DFT results

[PBEsol] low-cristobalite SiO2(101) (single-silanol coverage: 4.9 nm⁻²), band of the wag of CH2 bonded to C and Mo (mixed with the rock of CH3 bonded to C; one mode per cell) at the reacting site after the step O-MoCl4* + BEt3 → O-MoEtCl3* + BEt2Cl (earlier: MoCl5 binds at O-H and loses Cl as HCl), in-plane cell area of 1.6 nm² (remark: not checked against measurements; the product may have lower forms): infrared intensity (per cell, field normal to the surface) = 3.0 km/mol
[PBEsol] hydroxyl-terminated monoclinic HfO2(-111) with 2.3 terminal and 2.3 bridged OH per nm², band of the antisymmetric Hf-O stretch of O bonded to two Hf (one mode per cell) at the reacting site before the step (O)2HfCl2* + H2O → (O)2HfCl(OH)* + HCl (earlier: HfCl4 binds at O-H and loses Cl as HCl, then the grafted group loses Cl as HCl to another O-H), in-plane cell area of 1.3 nm² (remark: not checked against measurements): infrared intensity (per cell, field normal to the surface) = 110 km/mol
[PBEsol] otherwise H-terminated Si(001)-2×1, band of the umbrella of SiH3 bonded to Si (one mode per cell) at the reacting site after the step SiH3Cl(g) → SiH3* + Cl* (at the two atoms of one dimer (bare Si and bare Si)), in-plane cell area of 2.4 nm² (remark: not checked against measurements; the product may have lower forms): infrared intensity (per cell, field normal to the surface) = 99 km/mol
[PBEsol] amorphous Si3N4 surface carrying 4.3 × 10¹⁴ NH2/cm² and 4.3 × 10¹⁴ NH/cm², band of the Si-N stretch of NH2 bonded to Si (mixed with the motion of the slab's own bonds; the higher in wavenumber of 2 such; one mode per cell) at the reacting site after the step N-H* + HfCl4 → N-HfCl3* + HCl, in-plane cell area of 1.2 nm² (remark: not checked against measurements; one small patch, and a learned potential made the glass; the product may have lower forms; rough, from few k-points): infrared intensity (per cell, summed over both in-plane directions) = 350 km/mol